Computed values

We ran r2SCAN+rVV10 on diamond(100)-(2×1), with one H on each dimer atom, after replacing 7.9 H per nm² by Cl (1.01 nm² slab cell) (remark: from a provisional projection) and found that its mean ICOHP of the intact C–C back bonds before modification, for surface C bonded to 1 Cl of the added atoms is -10.07 eV and its mean ICOHP of the intact C–C back bonds after modification, for surface C bonded to 1 added Cl is -10.09 eV.

We ran r2SCAN+rVV10 on H-saturated 4H-SiC(0001̄) (one H on each topmost C) after 4.1 HF/nm² of adsorption (0.98 nm² slab cell) (remark: a rebuilt layer, which a real surface needn't reach; from a provisional projection; on the hexagonally stacked one of this polytype's two terraces) and found that its avg. ICOHP (Si–C back bonds, intact), before modification, surface Si binding 1 added F is -7.27 eV and its avg. ICOHP (Si–C back bonds, intact), after modification, surface Si bound to 1 added F is -7.45 eV.